DFT results

## Rh at the Σ5 (310)[001] symmetric tilt grain boundary in fcc Cu, one solute atom per 0.81 nm²
RPBE results
remark: the same calculation in r2SCAN missed its lab check
segregation energy at the most stable site, relative to a substitutional site in bulk Cu (negative = favorable segregation): -0.12 eV